Simulation summary

Task: estimate the r2SCAN+D3(BJ) result for nitrogen replacing boron (N$_\text{B}$) in AlB2-type NbB$_{2}$ (substitution level 1/16).
Answer: D(E) averaged from about 0.4 eV below to about 0.4 eV above E$_{F}$ 0.352 states/eV per atom

Task: estimate the BEEF-vdW result for the (001) surface of Au2Ag (I4/mmm) (18.4 Å film).
Answer: vacuum work function 5.15 eV

Task: estimate the PBEsol+DMFT result for palladium replacing nickel (Pd$_\text{Ni}$) (site 3 of 3) in Ni3 O6 Pt1 (R3, #146) (substitution level 1/12) (remark: doubtful: the result may have an error that comes from the set-up or the analysis).
Answer: largest paramagnetic-state d-shell local moment at long times 1.769 Bohr magnetons and maximum short-time (τ = 0) d-shell moment 1.852 Bohr magnetons

Task: estimate the mTASK result for the (110) surface plane of Ru1 Ta1 Ti1 W1 (P4mm, #99) (8.9 Å thick layer).
Answer: D(E) averaged from about 0.2 eV below to about 0.2 eV above E$_{F}$ 0.692 states/eV per atom

Q: What does DFT (PBEsol) give for the (110) surface of RhCo (I41/amd) (5.1 Å film)?
A: The vacuum work function is 4.67 eV.

Q: What does HSE06 hybrid DFT give for the (100) surface plane of Ag2 Au2 La1 (I4/mmm, #139) (6.0 Å thick layer)?
A: The vacuum work function is 3.48 eV.

Q: What does mBEEF give for a neutral arsenic vacancy defect (v$_\text{As}$) in As1 Sr1 (Immm, #71) (32-atom cell, Sr-rich growth conditions)?
A: The formation enthalpy is -0.27 eV.

Task: estimate the DFT (PBEsol) result for Au4 In2 Sb1 Sn1 (I4/mmm, #139).
Answer: atomic volume 22.4 Å^3/atom

Task: estimate the DFT-LDA result for the (10-10) surface of TiTaC2 (P-3m1) (8.9 Å film).
Answer: vacuum work function 4.40 eV

Task: estimate the DFT (PBEsol) result for Fe5IrCo8 (Amm2).
Answer: net magnetic moment μ 1.74 μ_B/atom

Q: What does HISS give for the (001) surface plane of Sb4 Ta5 (I4/m, #87) (3.5 Å thick layer)?
A: The computed bandgap is 0.00 eV.

Task: estimate the SOGGA result for silicon replacing carbon (Si$_\text{C}$) (site 2 of 2) in C3 Ga1 Hf4 (P6$_{3}$/mmc, #194) (substitution level 1/18) (remark: doubtful: it includes the strain energy of another functional's geometry).
Answer: substitution energy 2.89 eV

Task: estimate the HSE06 hybrid DFT result for copper replacing germanium (Cu$_\text{Ge}$) in Ge1 Sb2 Te4 (R3m, #160) (substitution level 1/4).
Answer: computed widest band gap in the vicinity of the Fermi level 0.535 eV and computed electronic gap between occupied and empty levels 0.000 eV

Task: estimate the DFT (PBEsol) result for the (010) surface plane of Ag1 Ca1 Sb1 (Pnma, #62) (6.8 Å thick layer).
Answer: ionisation energy 4.20 eV

Task: estimate the MVS result for the (110) surface plane of In3 Pt2 Y2 (C2/m, #12) (11.9 Å thick layer).
Answer: D(E) averaged from about 0.2 eV below to about 0.2 eV above E$_{F}$ 0.648 states/eV per atom

Q: What does DFT (PBEsol) give for a neutral hafnium antisite on the niobium site (Hf$_\text{Nb}$) in Au1 Hf1 Nb1 (P4/nmm, #129) (24-atom host supercell)?
A: The D(E) averaged from about 0.4 eV below to about 0.4 eV above E$_{F}$ is 0.770 states/eV per atom.

Q: What does DFT (PBEsol) give for a neutral native phosphorus interstitial (P$_\text{i}$) in As1 B4 P2 Sb1 (P$\bar{4}$m2, #115) (32-atom host supercell) (remark: doubtful)?
A: The total spin moment per cell is 0.334 Bohr magnetons and the maximum spin magnetic moment on a single atom is 0.040 Bohr magnetons.

Task: estimate the r2SCAN+rVV10 result for iridium replacing tungsten (Ir$_\text{W}$) in Ba1 O4 W1 (C2/c, #15) (substitution level 1/4).
Answer: substitution energy 8.59 eV

Q: What does GFN1-xTB (tight binding) give for GeSi12C3 (P1)?
A: The D(E) averaged from about 0.4 eV below to about 0.4 eV above E$_{F}$ is 0.162 states/eV per atom.

Task: estimate the rVV10 result for a sheet of PbSnSe2 (R3m) (1 layer) (remark: doubtful: the gap is so narrow that the bands may be inverted).
Answer: harmonic average of the effective mass of holes over crystal directions 0.482 m₀

Task: estimate the rev-vdW-DF2 result for the (11-20) surface of Hf2GaC (R-3m) (9.8 Å film).
Answer: vacuum work function 3.58 eV

Task: estimate the rev-vdW-DF2 result for a neutral Sr vacancy in BaSrGe2 (Pmc21) (32-atom cell, from the pure elements) (remark: doubtful: it includes the strain energy of another functional's geometry).
Answer: formation enthalpy 1.96 eV

Q: What does r2SCAN meta-GGA give for the (110) surface plane of Lu1 Mo1 O6 Ra2 (Fm$\bar{3}$m, #225) (5.9 Å thick layer)?
A: The specific surface energy is 1.27 J/m².

Task: estimate the DFT (PBEsol) result for a (001)-oriented film of O1 Ti3 Zn2 (thickness ≈ 8 Å, indices referred to the ordered cell).
Answer: D(E) averaged from about 0.2 eV below to about 0.2 eV above E$_{F}$ 0.881 states/eV per atom